Computed values

Q: What does r2SCAN molecular dynamics give for a lattice F atom given an initial recoil energy in AlF3 (α-AlF3 structure, bonded to 2 Al, 176-atom cell at 0 K, kicked about 3° off the line of one of its bonds, towards that neighbour, 3° from pointing at a bonded neighbour, 124° from the c axis, on a line that passes 0.1 Å from the Al atom 1.8 Å ahead, one trajectory after a recoil of 56.3 eV)?
A: The final N_vac(Al) is 0.00, the final N_vac(F) is 1, the final count of defect atoms (interstitials + shifted atoms + antisites) is 1, the number of same-species replacements is 1 and the final distance of the primary recoil atom from its original lattice site is 0.2 Å.